DFT results

reaction HCOOH* → HCO* + OH* on Rh(111) precovered with 1.3 hfac per nm², 1.57 nm² cell, hfac: hexafluoroacetylacetonate by r2SCAN+rVV10//rev-vdW-DF2 (remark: the same calculation in rev-vdW-DF2 missed its lab check on clean surfaces' barriers; the barrier may be too high, as the path starts above the reactants' lowest state; any barrier to entering the layer is left out; the slab's lower magnetic state isn't used) -> energy of the activated complex relative to the reactant in the gas phase -0.58 eV
CO2(ads) → CO(ads) + O(ads) on Mo(321) with a preadsorbed CO density of 9.0 nm⁻², cell cross-section 1.11 nm^2 by RPBE//rev-vdW-DF2 (remark: the layer has a lower arrangement that the search missed; the barrier may be far too high, as the path may not begin at the reactant's lowest pose; the layer rearranges into a higher form than its reference, and a lower one may exist; the search may have missed a lower arrangement of the layer; any barrier to entering the layer is left out) -> energy of the activated complex relative to the reactant in the gas phase 0.43 eV